Within RPBE//rev-vdW-DF2, the reaction Al(CH3CH(CH2)CH3)3* + CuCl* → Al(CH3CH(CH2)CH3)3Cl* + Cu* on Al/Cu-terminated η2-CuAl(001) (axes b < c < a) (remark: a pose with a barely broken bond is lower; only an estimate, as no saddle converged) is found to have an activation barrier from reactants adsorbed at infinite separation of 2.19 eV. Within PBEsol, the band of the rock of CH3 bonded to C (mixed with the O-C stretch of CH2 bonded to C and O; C-C stretch of CH3 bonded to C; the 2nd highest in wavenumber of 3 such; one mode per cell) at the reacting site after the step O-H* + Hf(OEt)4 → O-Hf(OEt)3* + EtOH on α-cristobalite SiO2(101) with 4.9 single silanols per nm² (1.6 nm² cell) (remark: not checked against measurements; the product may have lower forms) is found to have an IIR per cell (E ⊥ surface) of 21 km/mol. Within ωB97X-D3(BJ), the gas-phase oxidative-addition TS for Ru(CH2CHCHCH2)(CO)2 + CH3CH2I → Ru(CH2CHCHCH2)(C2H5)I(CO)2 (singlet-state reaction) is found to have a length of the C-I bond being cleaved of 2.53 angstrom, a MBO(C–I) for the breaking bond of 0.59, a length of the forming Ru–C bond of 2.69 angstrom, a Mayer bond order of the developing ruthenium–carbon bond of 0.30, a length of the forming Ru–I bond of 2.76 angstrom and a Mayer bond order of the developing ruthenium–iodine bond of 0.59. an O vacancy with added N near the interface of Al2SiO5 on GaN(0001) (0.8 Å into the amorphous Al2SiO5 from interface 1, the Ga face, (0001), of GaN against Al2SiO5) was studied in TASK (remark: one site in one model; the same calculation in HSE06 missed its lab check), where its trap energy ET − EV for the +2/0 transition, with respect to the GaN valence band equals 0.61 eV and its trap energy ET − EV for the 0/-1 transition, with respect to the GaN valence band equals 1.67 eV.